HSE06 predicts that cubic barium gadolinium oxide BaGd₂O₄ in Fd3̄m, #227 has a calculated energy band gap of 4.50 eV. HSE06 gives tetragonal Sr-Mn-Bi compound SrMnBi₂ in I4/mmm, #139 a calculated energy band gap of 0.00 eV.